{"compound": "a Ga dangling bond (backed by two As and one O) with Ge in place of the Ga near the interface of Al2O3 on cation-terminated In0.5Ga0.5As(001)", "system": "0.4 Å into the In0.5Ga0.5As from interface 1, the upper cation-terminated (001) face of In0.5Ga0.5As against Al2O3", "method": "HISS", "remark": "one site in one model; shallow levels aren't counted", "stable charge state for E_F from E_V to E_C in In0.5Ga0.5As [e]": 0.00}